Simulation summary

Calculations on bond cleavage in Ti(CH₃)₂* to yield Ti(CH₃)* and CH₃* on the Si-terminated TiSi(210) slab (bulk cell with b < c < a) with rev-vdW-DF2 yield a transition-state Ti–C bond length for the bond being broken of 3.02 Å, a magnitude of the imaginary frequency at the transition state in the rigid-slab approximation of 125 1/cm, a net Bader charge of the adsorbate at the transition state of -0.32 e and a ZPE correction to E_a,fwd of 0.01 eV. Calculations on the elementary step H* + Ti(CH₃CH(CH₂)CH₃)Br₃* → CH₃CH(CH₃)CH₃* + TiBr₃* on Al₃Ti(110) (Al termination) with rev-vdW-DF2 yield a transition-state Ti–C bond length for the bond being broken of 2.29 Å, a TS C···H distance (bond formation) of 1.60 Å, a magnitude of the imaginary frequency at the transition state in the rigid-slab approximation of 714 1/cm, a net Bader charge of the adsorbate at the transition state of -1.54 e and a ZPE correction to E_a,fwd of -0.02 eV. Calculations on the reaction TiCpCl3* → TiCl3* + (Cp)* on Al-terminated γ-TiAl(110) with rev-vdW-DF2 (remark: DFT didn't follow the whole path; the saddle is mainly another motion than the bond's breaking) yield a transition-state Ti–C bond length for the bond being broken of 4.52 Å, a magnitude of the imaginary frequency at the transition state in the rigid-slab approximation of 47 1/cm, a net Bader charge of the adsorbate at the transition state of -2.02 e and a ZPE correction to E_a,fwd of -0.13 eV. With rev-vdW-DF2, we obtain for the reaction Ti(CH3)* + H* → Ti* + CH4* on Si-terminated C49-TiSi2(021) (axes a < c < b) (remark: the saddle is only one stage's, and another may be higher; DFT didn't follow the whole path) a transition-state Ti–C bond length for the bond being broken of 2.17 Å, a TS C···H distance (bond formation) of 1.68 Å, a magnitude of the imaginary frequency at the transition state in the rigid-slab approximation of 883 1/cm, a net Bader charge of the adsorbate at the transition state of 0.66 e and a ZPE correction to E_a,fwd of -0.06 eV.